crystal	space group	system	functional	remark	result
MFM capacitor at V = 0 (film: Pca21 HfO₂ (001), both electrodes: ZrN (111) with Zr termination)	-	8 cation planes thick, rock-salt ZrN strained to fit the film, abrupt single-domain model, polarization counted from cubic fluorite	r²SCAN+rVV10	this method missed its lab check; the electrode is strained by up to 6.9%; includes any change in the interface's bonding	switching-induced shift of the electron injection barrier (P away from minus toward the electrode) 0.49 eV; effective screening length λ_eff 0.044 Å
silicon monovacancy near the interface of SiO₂ with the (111) face of silicon	-	1.5 Å into the Si from interface 2, at a site bonded to 4 Si	TASK	one site in one model; one charge is only metastable; a nearby site is lower; a lower state of another sort isn't counted; includes a wider rearrangement of the stack; the carrier is trapped on other atoms nearby; the same calculation in HSE06 missed its lab check	trap energy E_T − E_V for the -1/-2 transition, referenced to the Si valence band 1.63 eV
gaseous Si(OMe)3(OCH2CF3)	-	name: trimethoxy(2,2,2-trifluoroethoxy)silane	G0W0@ωB97X-D3(BJ)//ωB97X-D3(BJ)	not checked against measurements	negative of the energy of occupied level 27 relative to vacuum, counted from the highest, degenerate levels grouped 32.5 eV; negative of the energy of occupied level 28 relative to vacuum, counted from the highest, degenerate levels grouped 38.2 eV; negative of the energy of occupied level 29 relative to vacuum, counted from the highest, degenerate levels grouped 40.9 eV
RhCl* + * → Rh* + Cl* on Rh(100), with * a surface site	-	-	harmonic transition-state theory on optB88-vdW//rev-vdW-DF2	the same calculation in rev-vdW-DF2 missed its lab check on barriers	log10 k_f(200 °C) in s⁻¹ 10.5; log10 k_f(300 °C) in s⁻¹ 10.8; log10 k_f(400 °C) in s⁻¹ 11.0; log10 of the reverse rate constant in s⁻¹ at 300 °C, per site at unit coverages 9.4
product complex of the gas-phase abstraction Ru(CH3)Cp(CO)2 + O → Ru(CH2)Cp(CO)2 + OH	-	triplet	PBE0-D3(BJ)//ωB97X-D3(BJ)	not checked against measurements	ΔH(298 K) relative to separated reactants -51.1 kJ mol⁻¹
O vacancy near the interface of m-HfO₂(001) on a-SiO₂	-	6.0 Å into the amorphous SiO2 from interface 1, total charge 0, reaction: Si-Si + HCl → Si-Cl + H-Si	r²SCAN + harmonic transition-state theory	one path at one site in one model; only H's modes are counted; no tunnelling; not checked against measurements	k_r,H/k_r,D at 125 °C 2.6; k_r,H/k_r,D at 400 °C 1.9
atomic Cl adsorbed on Ni/Si-terminated NiSi(111) precovered with 1.9 dmap per nm²	-	1.54 nm² cell, dmap: 1-dimethylamino-2-propoxide	rev-vdW-DF2	this method missed its lab check on clean surfaces; the layer has a lower arrangement that the search missed; the clean surface's cell may differ in width	change in adsorbate binding energy from the clean surface (positive = weakened, negative = strengthened) -0.01 eV
hydroxylated monoclinic ZrO2(-111), with 4.5 bridging OH per nm²	-	N atom (bonded to 2 C and Hf; one of 2 alike) of intact adsorbed Hf(NEtMe)4, coverage 0.75 per nm²	HSE06 ΔSCF on r²SCAN+rVV10 geometries	not checked against measurements; at best metastable, as a reacted form is lower; a bond of the surface opens	N 1s BE shift with respect to N attached to 2 C and one Hf in gas-phase tetrakis(ethylmethylamino)hafnium -0.98 eV
S diffusion along the coincidence interface of Cu(111) with N-terminated WC-type TaN(0001)	-	matched at 4:3 surface cells, rotated by 30°, TaN strained by -0.6% and -0.6%	RPBE	the same calculation in r2SCAN missed its lab check; an idealized interface	migration energy of the S–vacancy pair on Cu sites along [1̄01] 0.64 eV; migration energy of the S–vacancy pair on Cu sites along [12̄1] 0.64 eV
silicon-rich hydrogenated amorphous silicon nitride (SiN:H) with 13% H (modelled as Si52N56H16)	-	one Ar atom, at one cell's bottleneck, in a ring of 6 Si and 5 N atoms, centred 0.92 Å from the nearest atom of the undisturbed glass, closest contact Ar to N 2.52 Å	rev-vdW-DF2 on r²SCAN+rVV10 geometries	not checked against measurements; the glass is a bond-switching model; bonds of the glass change	activation energy for permeation, from the gas phase to the top of the easiest path through the glass 5.66 eV; E_a for diffusion (highest transition state on the easiest route through the glass vs. the most stable site) 5.45 eV
clean GaAs(001) β2(2×4)	-	reaction Sb(CH3)3(g) → Sb(CH3)2* + CH3* (dissociative adsorption) at the two atoms of one dimer (bare As and bare As), the dimer is a top one, 2.55 nm² cell	r²SCAN+rVV10	not checked against measurements; the adsorbed state is at another site	reactant adsorption energy (negative if bound) -1.21 eV
a-Ga-Zn-O (cation ratio Ga:Zn = 1:1)	-	O atom (bonded to 1 Ga and 2 Zn; to 1 Ga and 3 Zn without the defect; 2.42 Å from the defect) at interstitial H (charge -1; as a hydroxyl; nearest metals Zn at 2.3 Å, Zn at 2.4 Å, Ga at 2.6 Å, Zn at 2.9 Å and Ga at 2.9 Å)	LAK on r²SCAN geometries	such values missed their lab check; a learned potential made the glass; metals trap two of the electrons; includes a lasting rearrangement of the glass	¹⁷O C_Q 5.20 MHz
short-circuited W(110)/Pca2_1-ZrO₂(001)/W(110) heterostructure	-	8 cation planes thick, bcc W strained to fit the film, abrupt single-domain model, polarization counted from cubic fluorite, with 1/2 O added for each outermost cation at its top interface, polarized away from the top interface	PBEsol on r²SCAN+rVV10 geometries	the same calculation in HSE06 missed its lab check	Schottky barrier for electrons Φ_Bn (P away from the contact) 1.25 eV; electron Schottky barrier height with polarization pointing toward the interface 1.63 eV; hole Schottky barrier height with polarization pointing away from the interface 2.59 eV; E_F − E_V at the interface that the polarisation points towards 2.21 eV
gaseous MoO(Me-amd)2	-	name: bis(N,N'-dimethylacetamidinato)oxomolybdenum	G0W0@ωB97X-D3(BJ)//ωB97X-D3(BJ)	not checked against measurements	negative of the energy of occupied level 13 relative to vacuum, counted from the highest, degenerate levels grouped 14.1 eV; negative of the energy of occupied level 14 relative to vacuum, counted from the highest, degenerate levels grouped 14.4 eV; negative of the energy of occupied level 15 relative to vacuum, counted from the highest, degenerate levels grouped 14.6 eV; negative of the energy of occupied level 16 relative to vacuum, counted from the highest, degenerate levels grouped 15.0 eV; negative of the energy of occupied level 17 relative to vacuum, counted from the highest, degenerate levels grouped 15.7 eV; negative of the energy of occupied level 18 relative to vacuum, counted from the highest, degenerate levels grouped 16.2 eV
diamond cubic Si	-	substitutional Au atom next to a substitutional Sn atom, net spin 2 μB at charge +1 and 1 μB at charge 0	HISS + one-dimensional multiphonon theory with HSE06 coupling	the spin is unsure; the carrier changes its orbital on the way; from an extrapolated curve; such values missed their lab check badly, and real capture can be far faster	direct nonradiative multiphonon hole capture cross section at room temperature, initial charge state 0 4.6e-16 cm²
TiO₂(001) (anatase, hydroxylated, terminal OH at 4.7 nm⁻²)	-	C atom (bonded to 3 H and C) of intact adsorbed Si(nPr)(OMe)3, coverage 0.78 per nm²	HSE06 ΔSCF on r²SCAN+rVV10 geometries	not checked against measurements; the real surface's full reconstruction is left out	core-level C 1s binding-energy shift (relative to C bonded to 3 H and C in gaseous Si(nPr)(OMe)3) -0.20 eV
a-In–Ga–Zn–O with cation ratio In:Ga:Zn = 2:3:1	-	O atom (bonded to 3 In and 1 Ga at 1.90 to 2.38 Å), defect-free, quenched sample 5	r²SCAN with semicore states	such values missed their lab check; a learned potential made the glass	¹⁷O C_Q -2.69 MHz
Pt(CH₂CHCH₂)₂ + HI → Pt(CH₂CHCH₂)I + CH₃CHCH₂ (gas-phase protonolysis)	-	-	transition-state theory with Eckart tunneling on r²SCAN-D4//ωB97X-D3(BJ)	the same calculation in ωB97M-V missed its lab check on rates	log₁₀[k_∞(100 °C)/(cm³ molec⁻¹ s⁻¹)] -15.3; log₁₀[k_∞(200 °C)/(cm³ molec⁻¹ s⁻¹)] -14.8; log₁₀[k_∞(300 °C)/(cm³ molec⁻¹ s⁻¹)] -14.5; log₁₀[k_∞(400 °C)/(cm³ molec⁻¹ s⁻¹)] -14.3
amorphous In-Ga-Zn oxide (In:Ga:Zn = 4:1:1)	-	Zn atom (neighbours O at 1.92, 2.06 and 2.13 Å; H at 1.56 Å; nearest metal Ga at 2.93 Å; 1.56 Å from the defect) at interstitial H (charge -1; as H on metal; nearest metals Zn at 1.6 Å, In at 2.4 Å, Ga at 2.9 Å, In at 3.0 Å and In at 3.0 Å)	r²SCAN ΔSCF	not checked against measurements; a learned potential made the glass; usually not the lowest form at this charge; without the cell's charged background, about 0.2 eV higher per unit of positive charge	Zn 2p binding energy relative to the average for zinc in the defect-free film -0.17 eV
a shorted capacitor of wurtzite Al0.67Sc0.33N (0001) between Pt(111) electrodes	-	8 cation planes thick, ordered alloy with zigzag chains of the rarer cation, fcc Pt strained to fit the film, single domain, with 1/3 F added for each outermost cation at its top interface, polarized toward the top interface	HSE06 band edges on the r²SCAN+rVV10 line-up	this method missed its lab check	Schottky barrier for electrons Φ_Bn (P away from the contact) 2.08 eV; electron Schottky barrier height with polarization pointing toward the interface 1.27 eV; hole Schottky barrier height with polarization pointing away from the interface 1.91 eV; E_F − E_V at the interface that the polarisation points towards 2.72 eV
SiH₃SiH₂SiH₂ adsorbate on the Si-terminated (111) surface of CoSi₂ precovered with 3.4 C₂H₅C₅H₄ per nm²	-	1.49 nm² cell	rev-vdW-DF2	the layer has a lower arrangement that the search missed	net adsorbate charge (Bader partitioning of the electron density) -0.10 e; ΔΦ (after minus before adsorption) 0.22 eV; maximum harmonic vibrational wavenumber of the adsorbate 2155 1/cm
an intermediate of the gas-phase ligand exchange Hf(CH3O)4 + SiH2Cl2 → Hf(CH3O)3Cl + SiH2ClOCH3	-	singlet, with both the old and the new bonds	PBE0-D3(BJ)//ωB97X-D3(BJ)	not checked against measurements	ΔH(298 K) relative to separated reactants -34.4 kJ mol⁻¹
hydroxylated α-Al₂O₃(0001), with 15.3 bridging OH per nm²	-	reaction O-H* + O-W(NtBu)2(NMe2)* → (O)2W(NtBu)2* + HNMe2 (later ligand exchange; following O-H* + W(NtBu)2(NMe2)2 → O-W(NtBu)2(NMe2)* + HNMe2; the grafted W is bonded to one O and two OH of the surface), 1.37 nm² cell	rev-vdW-DF2//r²SCAN+rVV10	r2SCAN+rVV10 missed its lab check on barriers	reaction barrier 0.05 eV; E_a,rev (from adsorbed products) 0.14 eV
clean Nb(110) surface after uptake of 13.0 I atoms/nm²	-	reaction I(g) → I(surface), 0.92 nm² cell	RPBE//r²SCAN+rVV10	r2SCAN+rVV10 missed its lab check; a rebuilt layer, which a real surface needn't reach	mean energy change of the reaction on going from zero to this coverage -2.04 eV
wurtzite GaN	P63mc	Mn on Ga's site next to interstitial F, charge 0, spin 3/2, about Cs symmetry, nucleus: Ga with 4 N at 1.93 to 1.94 Å, 3.26 Å from the atom with the most spin, mean of 2 alike	HSE06	-	⁶⁹Ga nuclear quadrupole coupling eQV_zz/h 4.61 MHz; η_EFG 0.45; Voronoi spin population of the atom 0.009 electrons; s-projected spin magnetization within the atom's PAW sphere 0.004 electrons; atomic p spin population ρ_p (PAW sphere) 0.008 electrons; integrated d spin density inside the atomic PAW sphere -0.001 electrons
aqueous-phase oxidation of the Si-Si bond of SiH(OSiH₃)₂-SiH₃ (Si native-oxide cluster model) by H₂O₂ + HF	-	3 further explicit waters, etchant at 1 mol/L, its parts already together, one-step oxidation	ωB97M-V/C-PCM//B3LYP-D4	this method missed its lab check; the change with temperature is unreliable	decadic logarithm of the Eyring–Polanyi rate per bond in s⁻¹ at 80 °C with the pre-formed etchant complex at 1 mol dm⁻³ -7.0
interstitial hydrogen near the interface of amorphous SiO₂ on (2̄01) β-Ga₂O₃	-	5.9 Å into the amorphous SiO2 from interface 2, bonded to 1 O at charge +1, bonded to 1 Si at charge -1	HISS	one site in one model; a metastable level in HSE06; includes a wider rearrangement of the stack; not converged with the cell's size; the same calculation in HSE06 missed its lab check	Fermi-level position of the 0/-1 charge-state crossover above the β-Ga₂O₃ VBM 2.33 eV
a-In–Ga–Zn–O with cation ratio In:Ga:Zn = 2:1:3	-	O atom (bonded to 1 In and 2 Ga at 1.86 to 2.19 Å), defect-free, quenched sample 5	r²SCAN with semicore states	such values missed their lab check; a learned potential made the glass	¹⁷O C_Q 5.07 MHz
CuCl(110) facet	-	ligand transfer Cl* + BBr3 → Br* + BClBr2, which hands Br to a top Cu atom (originally bonded to 3 Cl), 1.60 nm² cell	rev-vdW-DF2//r²SCAN+rVV10	not checked against measurements; includes a rearrangement after desorption; the ligand ends on another atom; the whole slab distorted, so it may not be the real surface	ΔE_des of the gaseous product -0.08 eV
H⁺ dissociation from aqueous [Au(SO₄)(H₂O)]⁻ to form [Au(SO₄)(OH)]²⁻	-	ligand, in any protonation state: sulfate	PBE0-D3(BJ)/SMD//B3LYP-D4 with 12 explicit outer waters	the same calculation in ωB97M-V/SMD missed its lab check; the method's mean absolute error on like measurements is 2.2 log units	acidity constant pK_a at 25 °C 7.5
polar orthorhombic (Pca21) ZrO2 with uncompensated vacancies on 3.12% of the O sites	-	clamped to the polar phase's (001) plane at -2% biaxial strain, in its own lowest orientation, Zr32O62 cell	LDA	not checked against measurements	ΔE relative to the polar Pca2_1 film -20.4 meV per formula unit
alpha-quartz SiO₂	P3₂21	Si-site Al next to a Li interstitial defect, charge -1, spin 1/2, about C1 symmetry, nucleus: Si with 4 O at 1.65 to 1.73 Å, with the most spin	PBEsol on HSE06 geometries	this charge is never the stable one	Voronoi spin population of the atom 0.291 electrons